formula  space group  system  method  density of electronic states g(E) within roughly 0.4 eV on either side of the Fermi level [states/eV per atom]
Pt2S2SeTe  P3m1, no. 156  1 + 1 superlattice  r2SCAN+D3(BJ)  0.225